According to transition-state theory on RPBE with r²SCAN+rVV10's prefactor, a single Sb adatom on Pt(100) (remark: the same calculation in r2SCAN+rVV10 missed its lab check on barriers) has a hop frequency per pathway in the easiest direction at 25 °C of 9.4e-07 s⁻¹, a hop frequency per pathway in the easiest direction at 100 °C of 0.0048 s⁻¹, a hop frequency per pathway in the easiest direction at 250 °C of 80 s⁻¹ and a hop frequency per pathway in the easiest direction at 400 °C of 18000 s⁻¹.
At the transition-state theory on PBEsol level, a lone Co adatom on the Cr-alloyed Cu(100) surface, with Cr in 25% of top-layer sites (remark: not checked against measurements; a lower route may have been missed; the added element's arrangement is assumed) shows a hop frequency per pathway in the easiest direction at 25 °C of 4.1 s⁻¹, a hop frequency per pathway in the easiest direction at 100 °C of 1000 s⁻¹, a hop frequency per pathway in the easiest direction at 250 °C of 570000 s⁻¹ and a hop frequency per pathway in the easiest direction at 400 °C of 1.9e+07 s⁻¹.
At the transition-state theory on r²SCAN+rVV10 with RPBE's prefactor level, a single Al adatom on Co(0001) under 1.5% of biaxial compression (remark: not checked against measurements) shows a hop frequency per pathway in the easiest direction at 25 °C of 6.2e+09 s⁻¹, a hop frequency per pathway in the easiest direction at 100 °C of 2e+10 s⁻¹ and a hop frequency per pathway in the easiest direction at 250 °C of 7.5e+10 s⁻¹.
According to transition-state theory on RPBE with PBEsol's prefactor, one adsorbed Au atom on an Mo(100) substrate (remark: the same calculation in r2SCAN+rVV10 missed its lab check on barriers) has a hop frequency per pathway in the easiest direction at 25 °C of 4e+06 s⁻¹, a hop frequency per pathway in the easiest direction at 100 °C of 5.1e+07 s⁻¹, a hop frequency per pathway in the easiest direction at 250 °C of 9.4e+08 s⁻¹ and a hop frequency per pathway in the easiest direction at 400 °C of 4.7e+09 s⁻¹.
According to transition-state theory on PBEsol with r²SCAN+rVV10's prefactor, a single In adatom on 4H-SiC(0001), with one H on each top Si atom (remark: the same calculation in r2SCAN+rVV10 missed its lab check on barriers; only a scale, as the barrier is under 3 kT) has a hop frequency per pathway in the easiest direction at 25 °C of 3.2e+11 s⁻¹, a hop frequency per pathway in the easiest direction at 100 °C of 3.7e+11 s⁻¹, a hop frequency per pathway in the easiest direction at 250 °C of 4.5e+11 s⁻¹ and a hop frequency per pathway in the easiest direction at 400 °C of 5e+11 s⁻¹.
At the transition-state theory on r²SCAN+rVV10 with PBEsol's prefactor level, one adsorbed Cl atom on an Rh(111) substrate (remark: this method missed its lab check on barriers; the slab's magnetism may be an artefact) shows a hop frequency per pathway in the easiest direction at 25 °C of 7.6e+09 s⁻¹, a hop frequency per pathway in the easiest direction at 100 °C of 2.6e+10 s⁻¹ and a hop frequency per pathway in the easiest direction at 250 °C of 1.1e+11 s⁻¹.
According to transition-state theory on rev-vdW-DF2, a single H adatom on bare RuAl(110) (remark: the same calculation in r2SCAN+rVV10 missed its lab check on barriers) has a hop frequency per pathway in the easiest direction at 25 °C of 6.4e+07 s⁻¹, a hop frequency per pathway in the easiest direction at 100 °C of 8.2e+08 s⁻¹, a hop frequency per pathway in the easiest direction at 250 °C of 1.6e+10 s⁻¹ and a hop frequency per pathway in the easiest direction at 400 °C of 8.1e+10 s⁻¹.
According to transition-state theory on PBEsol with r²SCAN+rVV10's prefactor, one adsorbed Sb atom on an Au(100) substrate (remark: the same calculation in r2SCAN+rVV10 missed its lab check on barriers) has a hop frequency per pathway in the easiest direction at 25 °C of 0.00010 s⁻¹, a hop frequency per pathway in the easiest direction at 100 °C of 0.19 s⁻¹, a hop frequency per pathway in the easiest direction at 250 °C of 1100 s⁻¹ and a hop frequency per pathway in the easiest direction at 400 °C of 130000 s⁻¹.